Simulation summary

With r2SCAN meta-GGA, we obtain for B on C's site next to Mg on C's site in C (space group Fd-3m) (charge -1, C3v symmetry, local vibrational mode: the only one, 2-fold degenerate) a harmonic wavenumber of 1395 cm-1, a harmonic wavenumber (from the fewer displacements used to compare functionals) of 1406 cm-1 and a harmonic wavenumber (¹⁰B in place of ¹¹B at the defect's B) of 1419 cm-1. With r2SCAN meta-GGA, we obtain for an O atom (of a hydroxyl; neighbours Zn at 2.00 Å (which has 5 O), In at 2.26 Å (4 O); H at 0.965 Å; 0.97 Å from the defect) at interstitial H (charge -1; as a hydroxyl; nearest metals Ga at 2.4 Å, Zn at 2.4 Å, In at 2.7 Å, Ga at 3.0 Å and Ga at 3.0 Å) in a-InGaZnO (In:Ga:Zn = 1:3:2) (remark: such values missed their lab check; a learned potential made the glass; metals trap two of the electrons, and in HSE06 such forms are almost never as stable as charge +1) a quadrupole coupling C_Q of ¹⁷O of -7.07 MHz and a field-gradient asymmetry η of 0.32. Calculations on the reaction OH(surface) + HBr(g) → Br(surface) + H2O(g) on reconstructed hydroxylated tetragonal SrTiO₃(001), SrO-terminated, with OH bridging two Sr and lattice OH, after replacing 6.6 OH per nm² by Br (1.21 nm² cell) with RPBE//r2SCAN+rVV10 (remark: not checked against measurements; a rebuilt layer, which a real surface needn't reach) yield a mean reaction energy (from zero up to this coverage) of -0.73 eV and a mean reaction energy (from 5.0 per nm² up to this coverage) of -0.37 eV. Calculations on a Cl atom (bonded to Sn; accepting an H bond from O; one of 2 alike) of intact adsorbed SnCl2 on α-cristobalite SiO₂(101) surface with 4.9 single silanol groups per nm² (coverage 0.61 per nm²) with HSE06 ΔSCF on r2SCAN+rVV10 geometries (remark: its lab check passed, but had no case like this) yield a core-level Cl 2p3/2 binding energy (from the vacuum level of the adsorbate-free surface, calibrated to one measured line) of 204.35 eV. With r2SCAN on r2SCAN+rVV10 geometries, we obtain for an F atom (in F5W; bonded to W; F-W 1.85 Å; one of 2 alike) of the adsorbed product of the step WF6 → WF5* + F* on bare Rh(111) (coverage 1.01 per nm²) (remark: the product may have lower forms) a Bader charge of F (ground state) of -0.60 e, a Bader charge of F (with the core hole, counting its charge) of 0.02 e and an adsorbate's gain of Bader electrons with the core hole (which overstates the charge transfer) of 0.71. With optB88-vdW//rev-vdW-DF2, we obtain for the reaction Ru(C6H6)(chd)(g) + 6 NH3(g) → Ru(s) + C6H6(g) + 6 HCN(g) + 10 H2(g) (chd: 1,3-cyclohexadiene) (remark: this method missed its lab check, putting depositions too far uphill) an electronic reaction energy of 11.13 eV, a reaction free energy with each gas at 1 bar (200 °C) of 2.32 eV, a reaction free energy with each gas at 1 bar (300 °C) of 0.96 eV and a reaction free energy with each gas at 1 bar (400 °C) of -0.42 eV. With r2SCAN ΔSCF on r2SCAN+rVV10 geometries, we obtain for a surface Hf atom (bonded to 6 O, and to F of the adsorbate; 1.8 Å below the adsorbate-free surface's top heavy atom; one of 2 alike) beside reacted XeF2 (split into Xe (with no bond to the surface) and 2 × F (on Hf)) on hydroxylated monoclinic HfO₂(-111) slab carrying 2.3 terminal OH groups, 2.3 bridging OH groups and 2.3 H₂O molecules per square nanometer of surface (coverage 0.76 per nm²) (remark: its lab check passed, but had no case like this; other products may be lower; less sure for a transition metal in a compound) a core-level Hf 4f7/2 binding-energy shift (relative to the substrate's own line) of 0.18 eV, an initial-state part of the Hf 4f7/2 shift (relative to the substrate's own line) of -0.05 eV and a final-state (screening) part of the Hf 4f7/2 shift (relative to the substrate's own line) of 0.23 eV. With LAK on r2SCAN geometries, we obtain for a Zn atom (bonded to 4 O at 1.89 to 2.06 Å) in a-InGaZnO (In:Ga:Zn = 1:3:6) (defect-free, quenched sample 6) (remark: such values missed their lab check; a learned potential made the glass) a quadrupole coupling C_Q of ⁶⁷Zn of 31.0 MHz. Calculations on the etch step *TaBr4 + *Br → TaBr5(g) (the Ta is an adatom, and takes Br from the terrace) on Ta(110) with 0.8×10¹⁴ cm⁻² Br adsorbed on the terrace (1.23 nm² cell) with RPBE//r2SCAN+rVV10 (remark: not checked against measurements; its electronic state is in doubt) yield a reaction energy (to the adsorbed product in its lowest form found) of 0.50 eV and a desorption energy of the gaseous product (from its lowest adsorbed form found) of 3.46 eV. With r2SCAN meta-GGA, we obtain for HfB₂ (space group P6/mmm) (AlB2-type structure, in tension along [0001], other stresses relaxed) a volume change (at 1% tensile strain) of 0.6 %, a volume change (at 2.5% tensile strain) of 1.6 %, a volume change (at 5% tensile strain) of 3.3 %, a volume change (at 7.5% tensile strain) of 5.1 %, a volume change (at 10% tensile strain) of 6.8 % and a volume change (at 12.5% tensile strain) of 8.7 %. Calculations on the reaction Ir(Cp)* → Ir* + (Cp)* on Ir(100) with harmonic transition-state theory on r2SCAN+rVV10//rev-vdW-DF2 (remark: the same calculation in rev-vdW-DF2 missed its lab check on barriers; DFT didn't follow the whole path) yield a log10 of the forward rate constant in s⁻¹ (200 °C) of -4.2, a log10 of the forward rate constant in s⁻¹ (300 °C) of -1.5, a log10 of the forward rate constant in s⁻¹ (400 °C) of 0.4 and a log10 of the backward rate constant in s⁻¹ (300 °C, per site at unit coverages) of -2.4. With LAK on r2SCAN geometries, we obtain for a Ga atom (bonded to 4 O; 2.61 Å from the defect) at interstitial H (charge +1; as a hydroxyl; nearest metals Zn at 2.4 Å, Zn at 2.6 Å, Ga at 2.6 Å, In at 2.8 Å and Ga at 2.8 Å) in a-InGaZnO (In:Ga:Zn = 1:1:2) (remark: such values missed their lab check; a learned potential made the glass) a quadrupole coupling C_Q of ⁷¹Ga of -16.7 MHz.